First-principles data

Calculations on MnVF6 (P-1) with r²SCAN+U yield a F_vib(50 K) of 52 meV per atom, a F_vib(100 K) of 49 meV per atom, a F_vib(200 K) of 37 meV per atom, a F_vib(298 K) of 15 meV per atom, a F_vib(600 K) of -90 meV per atom and a F_vib(1000 K) of -286 meV per atom. Calculations on praseodymium zirconate pyrochlore with DFT (r2SCAN) yield a F_vib(50 K) of 59 meV per atom, a F_vib(100 K) of 57 meV per atom, a F_vib(200 K) of 46 meV per atom, a F_vib(298 K) of 27 meV per atom, a F_vib(600 K) of -69 meV per atom and a F_vib(1000 K) of -252 meV per atom. With r²SCAN+U, we obtain for CaNiSi2O6 (C2/c) a F_vib(50 K) of 87 meV per atom, a F_vib(100 K) of 86 meV per atom, a F_vib(200 K) of 80 meV per atom, a F_vib(298 K) of 67 meV per atom, a F_vib(600 K) of -3 meV per atom and a F_vib(1000 K) of -149 meV per atom. With DFT (r2SCAN), we obtain for strontium dialuminate (C2/c) a F_vib(50 K) of 85 meV per atom, a F_vib(100 K) of 84 meV per atom, a F_vib(200 K) of 77 meV per atom, a F_vib(298 K) of 64 meV per atom, a F_vib(600 K) of -7 meV per atom and a F_vib(1000 K) of -155 meV per atom.